DFT results

* Hf3Zr2P2 in C2/m: r²SCAN bulk modulus K 125 GPa